the gas-phase dissociation BMe2(OtBu) → BMe(OtBu) + CH3; B2GP-PLYP-D3(BJ)//ωB97X-D3(BJ) (remark: not checked against measurements); dissociation energy at 0 K 4.14 eV
gas-phase dissociation Hf(OiPr) → Hf + OiPr; CCSD(T)//ωB97X-D3(BJ) (remark: not checked against measurements; an atom's spin-orbit lowering may be too small); dissociation energy at 0 K 5.44 eV
unimolecular decomposition of MoO2Cl(NH2)(g) to MoO2(NH2)(g) and Cl(g); CCSD(T)//ωB97X-D3(BJ) (remark: not checked against measurements; some of this molecule's thresholds have a large triples correction); dissociation energy at 0 K 4.27 eV
the gas-phase dissociation GaH(NH2)2 → GaH(NH2) + NH2; r2SCAN-D4//ωB97X-D3(BJ) (remark: not checked against measurements); dissociation energy at 0 K 3.65 eV
gas-phase atomization of SiN to Si + N, parent molecule: silicon mononitride; B2GP-PLYP-D3(BJ)//ωB97X-D3(BJ) (remark: not checked against measurements); dissociation energy at 0 K 4.28 eV
unimolecular decomposition of RuO2Br(g) to RuOBr(g) and O(g); B2GP-PLYP-D3(BJ)//ωB97X-D3(BJ) (remark: not checked against measurements; a ground state's spin is unsure); dissociation energy at 0 K 5.46 eV
the gas-phase dissociation TiCl2(OEt) → TiCl2 + OEt; B2GP-PLYP-D3(BJ)//ωB97X-D3(BJ) (remark: not checked against measurements; a structure keeps a stray imaginary mode); dissociation energy at 0 K 4.63 eV
vapor-phase P(NH2)3 splitting into neutral P(NH2)2 and NH2 fragments; PBE0-D3(BJ)//ωB97X-D3(BJ) (remark: not checked against measurements); dissociation energy at 0 K 3.38 eV
the gas-phase dissociation AuMe3(PMe3) → AuMe3 + PMe3; ωB97M-V//ωB97X-D3(BJ) (remark: not checked against measurements); dissociation energy at 0 K 1.85 eV
gas-phase dissociation Pt(CO)2(SMe2) → Pt(CO)(SMe2) + CO; B2GP-PLYP-D3(BJ)//ωB97X-D3(BJ) (remark: not checked against measurements); dissociation energy at 0 K 0.91 eV
vapor-phase SnH2(OH)2 splitting into neutral SnH2(OH) and OH fragments; r2SCAN-D4//ωB97X-D3(BJ) (remark: not checked against measurements); dissociation energy at 0 K 3.79 eV
the gas-phase dissociation ZrCl2Br2 → ZrCl2Br + Br; PBE0-D3(BJ)//ωB97X-D3(BJ) (remark: not checked against measurements); dissociation energy at 0 K 4.20 eV
unimolecular decomposition of LuH2(g) to LuH(g) and H(g); CCSD(T)//ωB97X-D3(BJ) (remark: not checked against measurements); dissociation energy at 0 K 2.16 eV
unimolecular decomposition of RhOBr2(g) to RhBr2(g) and O(g); B2GP-PLYP-D3(BJ)//ωB97X-D3(BJ) (remark: not checked against measurements); dissociation energy at 0 K 4.21 eV
the gas-phase dissociation MeCN → CH2CN + H, parent molecule: acetonitrile; PBE0-D3(BJ)//ωB97X-D3(BJ) (remark: not checked against measurements); dissociation energy at 0 K 3.90 eV
unimolecular decomposition of BBr2(SH)(g) to BBr(SH)(g) and Br(g); r2SCAN-D4//ωB97X-D3(BJ) (remark: not checked against measurements); dissociation energy at 0 K 4.11 eV
the gas-phase dissociation TaOI2 → TaI2 + O; CCSD(T)//ωB97X-D3(BJ) (remark: not checked against measurements; a ground state's spin is unsure); dissociation energy at 0 K 8.20 eV
unimolecular decomposition of AsHF2(g) to AsF2(g) and H(g); r2SCAN-D4//ωB97X-D3(BJ) (remark: not checked against measurements); dissociation energy at 0 K 2.77 eV
gas-phase dissociation SnMeBr2 → SnBr2 + CH3; ωB97M-V//ωB97X-D3(BJ) (remark: not checked against measurements); dissociation energy at 0 K 1.03 eV
vapor-phase InO(OH) splitting into neutral InO and OH fragments; CCSD(T)//ωB97X-D3(BJ) (remark: not checked against measurements); dissociation energy at 0 K 3.14 eV
gas-phase dissociation As(tBu)Cl2 → As(tBu)Cl + Cl; CCSD(T)//ωB97X-D3(BJ) (remark: not checked against measurements); dissociation energy at 0 K 3.33 eV
the gas-phase dissociation Se(OH)(OiPr) → Se(OiPr) + OH; CCSD(T)//ωB97X-D3(BJ) (remark: not checked against measurements); dissociation energy at 0 K 2.88 eV
unimolecular decomposition of BH2(NH2)(g) to BH(NH2)(g) and H(g); ωB97M-V//ωB97X-D3(BJ) (remark: not checked against measurements); dissociation energy at 0 K 4.56 eV
the gas-phase dissociation acnac → CH3CCHC(O)CH3 + NMe, parent molecule: the neutral radical of the 4-methylamino-3-penten-2-onato ligand; CCSD(T)//ωB97X-D3(BJ) (remark: not checked against measurements); dissociation energy at 0 K 4.04 eV
vapor-phase In(OH)3 splitting into neutral In(OH)2 and OH fragments; PBE0-D3(BJ)//ωB97X-D3(BJ) (remark: not checked against measurements); dissociation energy at 0 K 3.34 eV
the gas-phase dissociation IrOF4 → IrF4 + O; CCSD(T)//ωB97X-D3(BJ) (remark: not checked against measurements; some of this molecule's thresholds have a large triples correction); dissociation energy at 0 K 2.74 eV
gas-phase dissociation Al(C5Me5)Me2 → AlMe2 + C5Me5; B2GP-PLYP-D3(BJ)//ωB97X-D3(BJ) (remark: not checked against measurements); dissociation energy at 0 K 3.29 eV
gas-phase dissociation SnH3(SMe) → SnH3 + SMe; CCSD(T)//ωB97X-D3(BJ) (remark: not checked against measurements); dissociation energy at 0 K 2.92 eV
gas-phase dissociation HfPh(OMe)3 → Hf(OMe)3 + Ph; B2GP-PLYP-D3(BJ)//ωB97X-D3(BJ) (remark: not checked against measurements); dissociation energy at 0 K 3.96 eV
the gas-phase dissociation Hhfac → CF3C(O)CHC(CF2)OH + F, parent molecule: hexafluoroacetylacetone (enol); ωB97M-V//ωB97X-D3(BJ) (remark: not checked against measurements); dissociation energy at 0 K 4.82 eV
unimolecular decomposition of VCl3(NCO)(g) to VCl2(NCO)(g) and Cl(g); ωB97M-V//ωB97X-D3(BJ) (remark: not checked against measurements); dissociation energy at 0 K 2.89 eV
unimolecular decomposition of PH2Cl(g) to PH2(g) and Cl(g); CCSD(T)//ωB97X-D3(BJ) (remark: not checked against measurements); dissociation energy at 0 K 3.25 eV